First-principles data

formula  symmetry  case  lab value  method  remark  result
AlGaN4Sc2  P4/mmm  -  -  PET-OMAD-S (machine-learned potential)  -  bulk elastic modulus 219 GPa
AlW  P3m1  -  -  GGA-PBEsol  -  ΔE_f 0.1 eV per atom
Nb2O8VW  C2/m  -  -  HSE  not the ground state  net magnetic moment μ 0.3 μB per atom
Cd3HgTe6Zn2  P3m1  at 6 GPa  -  GGA-PBE  -  volume per atom 30 Å3/atom
rhombohedral Al4C3  -  +3% biaxial strain in the (0001) plane, other dimensions held  -  SCAN  -  E(ε) − E(0) 27.17 meV/atom; ⟨σ_∥⟩ (tension positive) 12.14 GPa
NbO5Ta  Immm  at 3 GPa  -  AM05  -  computed smallest direct gap 1.946 eV
PbTe2Zn  P-4m2  on the lattice of HgZnTe2  -  GGA-PBE  -  average nearest-neighbor distance 2.693 Å; ⟨d_NN⟩ (Pb site, 4-fold coordination) 3.000 Å
AsGa  -  -  bulk modulus = 75 GPa (cubic)  GFN1-xTB (tight binding)  -  bulk elastic modulus 56 GPa